DFT results

formula, space group, theory, excess enthalpy over a mechanical mixture of Fm-3m CeO2 and Fm-3m SnO2 [meV/atom]
CeSnO4, P4/mmm, GGA-PBEsol, 124.7